Computed values

## amorphous phase of Si4O5N2, reaction Si-N + HBr → Si-Br + H-N of one molecule with one Si-N bond, site-averaged over 3 representative bonds
PBE0-D3(BJ) on r2SCAN+rVV10 geometries results
remark: the same calculation in r2SCAN+rVV10 missed its lab check on reaction energies; a learned potential made the glass; many such bonds gave no path; at some sites the attacked bond doesn't fully break
Δ_rE relative to the infinitely separated molecule and glass, negative if exoergic: 1.14 eV

## amorphous Si3N4 with 4.3 NH2 and 4.3 NH per nm², etch step (*N)3Si(NH2) + HCl(g) → (*N)2SiCl(NH2) + *NH (HCl breaking the Si-N back bond), initial d(Si–N) = 1.73, 1.73, 1.79, 1.79 Å at one Si site, 1.16 nm² supercell
rev-vdW-DF2//r2SCAN+rVV10 results
remark: not checked against measurements; its edge-sharing tetrahedra may be unusually reactive; one patch of a glass that a learned potential made; one site of one small amorphous model; the surface is metastable, as it has a lower form
E(product) − E(separated reactants): 0.32 eV

## reaction AlH(MeCp)* → Al(MeCp)* + H* on Al-terminated D023-ZrAl3(110)
RPBE//rev-vdW-DF2 results
remark: this method puts whole depositions too far uphill
ΔE_r (each adsorbed species calculated separately): -0.11 eV

## splitting of the cyclic adsorbate CH(O)CHCHCHCHCH into adsorbed C6H6 and one oxygen adatom on the (110) face of tungsten
r2SCAN+rVV10//rev-vdW-DF2 results
remark: not checked against measurements
ΔE_r (each adsorbed species calculated separately): -1.98 eV

## hydroxylated anatase TiO2(001), with 4.7 terminal OH per nm², reaction O-H* + O-Ti(OH)3* → (O)2Ti(OH)2* + H2O (condensation; following O-H* + TiCl4 → O-TiCl3* + HCl and then O-TiCl3* + H2O → O-TiCl2(OH)* + HCl and then O-TiCl2(OH)* + H2O → O-TiCl(OH)2* + HCl and then O-TiCl(OH)2* + H2O → O-Ti(OH)3* + HCl; the grafted Ti is bonded to two O of the surface), 1.28 nm² cell
ωB97M-V//r2SCAN+rVV10 results
remark: not checked against measurements
ΔE_rxn (separated products): 1.98 eV
reaction energy to separated products at the most favourable site found: 0.62 eV
pre-desorption reaction energy (to adsorbed products): 0.37 eV
desorption energy of the gaseous product: 1.61 eV

## otherwise bare Ge(001)-(2×1), reaction SiH2Cl* → SiHCl* + H* (decomposition of an adsorbed fragment; the group's H moves to a surface Ge atom that is two bonds from its site, and its Si atom bonds to a surface Ge atom that is two bonds from its site) at the two atoms of one dimer (Ge-SiH2Cl and Sn-Cl), 2.56 nm² supercell
HSE06-D3(BJ)//r2SCAN+rVV10 results
remark: not checked against measurements; the reference surface relaxed to a lower form
reaction energy to the product, at the best site found: -0.06 eV

## CH3F* → CH3* + F* on η2-CuAl(001) (Al/Cu-terminated, axis convention b < c < a)
RPBE//rev-vdW-DF2 results
remark: not checked against measurements
ΔE_r (each adsorbed species calculated separately): -2.68 eV

## reaction Cu(dmap)2* → Cu(dmap)* + dmap* on Al/Cu-terminated θ-CuAl2(101), dmap: 1-dimethylamino-2-propoxide
RPBE//rev-vdW-DF2 results
remark: this method puts whole depositions too far uphill; a bond is so stretched that an adsorbate may be little more than its pieces
ΔE_r (each adsorbed species calculated separately): -1.08 eV

## amorphous phase of AlN, reaction Al-N + CH3OH → Al-OCH3 + H-N of one molecule with one Al-N bond, site-averaged over 3 representative bonds
rev-vdW-DF2 on r2SCAN+rVV10 geometries results
remark: the same calculation in r2SCAN+rVV10 missed its lab check on reaction energies; a learned potential made the glass; the search is unsure in glasses with a metal; many such bonds gave no path; at some sites the attacked bond doesn't fully break
Δ_rE relative to the infinitely separated molecule and glass, negative if exoergic: 4.84 eV

## otherwise H-covered 2×1 surface of 3C-SiC(001), reaction C2H5* → H* + C2H4(g) (β-hydride elimination; the group's β H atom goes to the Si atom that bore the alkyl) at the two atoms of one dimer (Si-C2H5 and Si-H), 1.52 nm² supercell
RPBE//r2SCAN+rVV10 results
remark: not checked against measurements; other bonds change too
ΔE_rxn (separated products): 2.33 eV
pre-desorption reaction energy (to adsorbed products): 2.44 eV
desorption energy of the gaseous product: -0.12 eV

## CH3CCHCCH3* → CH3CCHCCH2* + H* on the Al-terminated NiAl(100) surface
optB88-vdW//rev-vdW-DF2 results
remark: not checked against measurements
ΔE_r (each adsorbed species calculated separately): 0.07 eV

## reaction Ti(cyclo[CCHCHCHCHCH])(C6H6)* → Ti(C6H6)* + cyclo[CCHCHCHCHCH]* on Si-terminated TiSi(210) (axes b < c < a)
rev-vdW-DF2 results
remark: this method puts whole depositions too far uphill; an adsorbate's ring lies on the surface, and has nearly left its metal
ΔE_r (each adsorbed species calculated separately): 0.04 eV

## surface-fluorinated α-Al2O3(0001), 15.3 F nm⁻², ligand transfer F* + SiH2Cl2 → Cl* + SiH2FCl, which hands Cl to a top Al atom (originally bonded to 3 O and 3 F), 1.37 nm² supercell
ωB97M-V//r2SCAN+rVV10 results
remark: not checked against measurements; a surface atom is also pulled from its site; the product has a lower form
overall reaction energy, separated reactants to separated products: 2.30 eV
product desorption energy: 0.61 eV

## amorphous hydrogenated silicon carbonitride (a-SiCN:H) containing 21 at.% hydrogen (Si46N32C26H28 model), reaction Si-N + HCl → Si-Cl + H-N of one molecule with one Si-N bond, attack at Si bearing 1 H and 3 N, on one 1.79 Å bond picked for its low-lying product, the leaving N shared by 3 Si at 89° and 120° to the bond
r2SCAN+rVV10 results
remark: this method missed its lab check on reaction energies; the glass is a bond-switching model; this glass's gap and easiest reactions may be those of defects
Δ_rE relative to the infinitely separated molecule and glass, negative if exoergic: -1.50 eV

## GeO2(110) (rutile, P4_2/mnm, clean surface), etch step *GeCl + HCl(g) → *GeCl-Cl + H (on 1 O) (HCl splitting its H-Cl bond; once the site has reacted with 1 HCl), cell area 1.07 nm²
r2SCAN+rVV10 results
remark: not checked against measurements; other bonds change too; sensitive to the slab's thickness
E(product) − E(separated reactants): -1.51 eV

## hydroxylated bixbyite In2O3 (111) bearing 3.4 bridging OH/nm², reaction O-H* + SiCl4 → O-SiCl3* + HCl (first ligand exchange), cell area 1.78 nm²
r2SCAN+rVV10 results
remark: not checked against measurements
overall reaction energy ΔE (isolated reactants → isolated products): -1.05 eV
reaction energy ΔE_r before product desorption, referenced to the separated reactants: -1.44 eV
desorption energy of the gas-phase product: 0.39 eV

## the reaction CHCHCCH(O)CH2CHCC* → CHCHCCHO* + CH2CHCC* on Rh(100)
r2SCAN+rVV10//rev-vdW-DF2 results
remark: not checked against measurements
ΔE_r (each adsorbed species calculated separately): -0.99 eV

## the reaction SiH3Cl* → SiH3* + Cl* on Ni/Si-terminated NiSi(111) precovered with 1.3 iPr-amd per nm², 1.54 nm² cell, iPr-amd: N,N'-diisopropylacetamidinate
optB88-vdW//rev-vdW-DF2 results
remark: not checked against measurements; an adsorbed state may be short-lived
ΔE_r (each adsorbed species calculated separately): -1.08 eV

## wurtzite ZnO(0001) carrying 5.6 bridging OH groups per nm², etch step *Zn + *OH + HCl(g) + H2O(g) → *Zn-Cl + H2O(g) + H2O(g) (HCl turning OH into H2O, with H2O as the proton's relay), cell area 1.08 nm²
HSE06-D3(BJ)//r2SCAN+rVV10 results
remark: not checked against measurements; other bonds change too; the polar slab has an unscreened field
reaction energy before product desorption (relative to isolated reactants): -3.61 eV

## the reaction SiH3N(C(CH3)(NCH3))(CH3)* → Me-amd* + SiH3* on Co/Si-terminated CoSi2(110), Me-amd: N,N'-dimethylacetamidinate
RPBE//rev-vdW-DF2 results
remark: not checked against measurements
ΔE_r (each adsorbed species calculated separately): -1.79 eV

## amorphous phase of InGaZnO4, reaction Ga-O + HCl → Ga-Cl + H-O of one molecule with one Ga-O bond, site-averaged over 3 representative bonds
r2SCAN+rVV10 results
remark: this method missed its lab check on reaction energies; a learned potential made the glass; the search is unsure in glasses with a metal; many such bonds gave no path; at some sites the attacked bond doesn't fully break; at some sites it includes a lasting rearrangement of the glass
Δ_rE relative to the infinitely separated molecule and glass, negative if exoergic: 1.14 eV

## loss of one H atom from adsorbed H2O to the Mo(110) surface, leaving OH* and H*, at a chlorine precoverage of 5.3 atoms per nm², supercell area of 1.12 nm²
r2SCAN+rVV10//rev-vdW-DF2 results
remark: not checked against measurements
ΔE_r (each adsorbed species calculated separately): -1.17 eV

## hydroxylated rutile-phase SnO2(110) bearing 4.7 terminal and 4.7 bridging OH groups per nm², reaction O-Sn(NMe2)3* + O → O-SnO(NMe2)2* + NMe2 (ligand's substitution by a radical; following O-H* + Sn(NMe2)4 → O-Sn(NMe2)3* + HNMe2; the grafted Sn is bonded to one O and one OH of the surface), 1.29 nm² supercell
RPBE//r2SCAN+rVV10 results
remark: not checked against measurements; sensitive to the slab's thickness; the starting surface has a lower form
reaction energy ΔE, separated reactants → separated products: -2.21 eV

## hydroxylated beta-Ga2O3 (010) surface with 5.8 terminal and 5.8 bridging OH groups per square nanometre, reaction O-GaEt2* + O3 → O-GaEt(CH2CH2-OOOH)* (oxidant's insertion; following O-H* + GaEt3 → O-GaEt2* + C2H6; the grafted Ga is bonded to one O and one OH of the surface), 1.37 nm² supercell
r2SCAN+rVV10 results
remark: not checked against measurements
energy of the product relative to the separated reactants: -2.21 eV
E(product, best site found) − E(separated reactants): -2.82 eV

## BSG oxide with a 4:15 B-to-Si atomic ratio (simulation cell Si30B8O72), reaction B-O + HCl → B-Cl + H-O of one molecule with one B-O bond, one bond selected for low E_product, r = 1.37 Å, θ(B–O–B) = 130°, nearest neighbors of attacked B: 3 O, of leaving O: 2 B
r2SCAN on r2SCAN+rVV10 geometries results
remark: the same calculation in r2SCAN+rVV10 missed its lab check on reaction energies; the glass is a bond-switching model
Δ_rE relative to the infinitely separated molecule and glass, negative if exoergic: -0.20 eV

## Si(100)-(2×1), with one H on each dimer atom, etch step (*Si)2(*SiH)SiH + F2(g) → (*Si)2SiHF + *SiHF (F2 breaking the Si-Si dimer bond; biaxially strained by -2%), 1.14 nm² cell
HSE06-D3(BJ)//r2SCAN+rVV10 results
remark: not checked against measurements
E(product) − E(separated reactants) at the best site found: -7.69 eV

## the reaction SiH3SiH* → SiH3* + SiH* on Si-terminated ZrSi2(021) (axes c < a < b)
RPBE//rev-vdW-DF2 results
remark: not checked against measurements; a bond is so stretched that an adsorbate may be little more than its pieces
ΔE_r (each adsorbed species calculated separately): -0.78 eV

## bond scission of adsorbed PH3 that gives PH2* and H* on copper (111)
rev-vdW-DF2 results
remark: not checked against measurements
ΔE_r (each adsorbed species calculated separately): -0.14 eV

## Ge(100)-(2×1):I with one I on each dimer atom, etch step (*Ge)2(*GeI)GeI + H(g) → Ge-H-Ge, with the radical bridging the two atoms whose bond has parted (H• breaking the Ge-Ge dimer bond), 1.28 nm² supercell
RPBE//r2SCAN+rVV10 results
remark: not checked against measurements; its electronic state is in doubt
E(product) − E(separated reactants): -1.11 eV

## amorphous phase of GeSe, reaction Ge-Se + HF → Ge-F + H-Se of one molecule with one Ge-Se bond, one bond selected for low E_product, r = 2.4 Å, θ(Ge–Se–Ge) = 94°, nearest neighbors of attacked Ge: 4 Se, of leaving Se: 2 Ge
rev-vdW-DF2 on r2SCAN+rVV10 geometries results
remark: the same calculation in r2SCAN+rVV10 missed its lab check on reaction energies; a learned potential made the glass
Δ_rE relative to the infinitely separated molecule and glass, negative if exoergic: -0.11 eV

## the reaction MoI4* → MoI3* + I* on Si-terminated Mo5Si3(110)
r2SCAN+rVV10//rev-vdW-DF2 results
remark: this method puts whole depositions too far uphill
ΔE_r (each adsorbed species calculated separately): -2.50 eV

## reaction SiH3CH3* → SiH2CH3* + H* on Si-terminated MnP-type RhSi(011) (axes b < a < c) precovered with 4.4 PF3 per nm², supercell area of 1.58 nm²
RPBE//rev-vdW-DF2 results
remark: not checked against measurements
ΔE_r (each adsorbed species calculated separately): 0.45 eV